OFR2 gives a molybdenum substitutional on zirconium (MoZr) in hexagonal ZrCu5 (P6/mmm) (1 in 6) (remark: doubtful: it includes the strain energy of another functional's geometry) a substitutional energy of 2.70 eV.

PET-OMat-S (machine-learned potential) predicts that a silicon substitutional on carbon (SiC) (next to 2 Nb, 2 Ta and 2 Ti) in tetragonal ordered TiTa0.5Nb0.5C2 (I4/mmm) (1 in 16) has a substitutional energy of 3.40 eV.

DFT-r2SCAN predicts that a gallium substitutional on vanadium (Ga_{V}) in A-site-ordered perovskite CaPd3V4O12 (1 in 8) has a substitutional energy of 2.25 eV.

DFT-PBEsol predicts that Ni substituting for Co in UCoGa5 (P4/mmm) (1 in 4) has a substitutional energy of 0.01 eV.

DFT-r2SCAN gives a gold substitutional on ruthenium (AuRu) in cubic ruthenium(IV) oxide (Pa-3) (1 in 16) a substitutional energy of 3.69 eV.

r²SCAN+D3(BJ) gives As substituting for Se (site 3 of 3) in In4Se3S (P63mc) (1 in 18) a substitutional energy of 1.84 eV.

DFT-HSE06 predicts that a bismuth substitutional on tin (Bi_{Sn}) (6-fold site) in hexagonal YV6Sn6 (P6/mmm) (1 in 18) (remark: doubtful: it includes the strain energy of another functional's geometry) has a substitutional energy of 0.68 eV.

DFT-PBEsol predicts that a tantalum substitutional on zirconium (TaZr) (site 1 of 4) in orthorhombic ordered Zr0.625Ti0.375N (Cmm2) (1 in 10) has a substitutional energy of 1.25 eV.

TM gives a zinc substitutional on gallium (ZnGa) (site 2 of 2) in orthorhombic ordered In0.2Ga0.8As0.4Sb0.6 (F222) (1 in 12) (remark: doubtful: it includes the strain energy of another functional's geometry) a substitutional energy of 0.54 eV.

DFT-HSE06 predicts that Te substituting for I (site 1 of 2) in RbKSr2I6 (R3) (1 in 18) has a substitutional energy of 2.25 eV.

DFT-PBEsol gives Sb substituting for Ge in Ge2SnTe4 (P-1) (1 in 10) a substitutional energy of -0.02 eV.

PET-OMat-S (machine-learned potential) gives a titanium substitutional on scandium (TiSc) (next to 4 Ni, 1 Pd and 3 Zn) in rhombohedral Sc4PdNi2Zn (R-3m) (1 in 16) a substitutional energy of 0.41 eV.

DFT-r2SCAN predicts that a silicon substitutional on arsenic (SiAs) in tetragonal Cu2AsO4 (I41/amd) (1 in 4) has a substitutional energy of -4.83 eV.

PET-OMat-S (machine-learned potential) predicts that a tantalum substitutional on vanadium (Ta_{V}) in tetragonal Ti2VMo5 (I4/mmm) (1 in 4) has a substitutional energy of -0.19 eV.

DFT-HSE06 predicts that In substituting for V in a sheet of HfVS2Se2 (1 in 6) has a substitutional energy of 2.23 eV.

rVV10 predicts that a zinc substitutional on niobium (ZnNb) in 1T-niobium diselenide (1 in 9) has a substitutional energy of 2.12 eV.

r²SCAN+D3(BJ) gives Ta substituting for Mo in Ca2ScMoO6 (C2/m) (1 in 4) (remark: doubtful: it includes the strain energy of another functional's geometry) a substitutional energy of -4.06 eV.

optB88-vdW gives a cadmium substitutional on indium (CdIn) (2-fold site) in monoclinic In2SnBi2 (C2/m) (1 in 12) (remark: doubtful: it includes the strain energy of another functional's geometry) a substitutional energy of 0.09 eV.

MACE-MPA-0 (machine-learned potential) predicts that an antimony substitutional on tin (SbSn) (site 1 of 2) in trigonal Au3In4Sn2 (P3m1) (1 in 8) has a substitutional energy of 0.24 eV.

vdW-DF3-opt1 predicts that a germanium substitutional on tellurium (GeTe) in skippenite (Bi2Se2Te) (R-3m) (1 in 7) (remark: doubtful: it includes the strain energy of another functional's geometry) has a substitutional energy of 2.13 eV.

revTPSS predicts that a carbon substitutional on nitrogen (CN) in anti-ReO3-type sodium nitride (1 in 8) (remark: doubtful: it includes the strain energy of another functional's geometry) has a substitutional energy of 2.81 eV.

DFT-HSE06 predicts that a niobium substitutional on vanadium (Nb_{V}) (4-fold site) in tetragonal Sc2VO5 (I-4) (1 in 5) (remark: doubtful: it includes the strain energy of another functional's geometry) has a substitutional energy of -0.68 eV.

BEEF-vdW predicts that a tantalum substitutional on niobium (TaNb) in monoclinic LaNb2Fe9 (C2/m) (1 in 6) (remark: doubtful: it includes the strain energy of another functional's geometry) has a substitutional energy of -0.19 eV.

PET-OMAD-S (machine-learned potential) gives a gallium substitutional on aluminum (GaAl) (site 3 of 3) in orthorhombic Sr2Au3AgAl4 (C222) (1 in 12) a substitutional energy of -0.06 eV.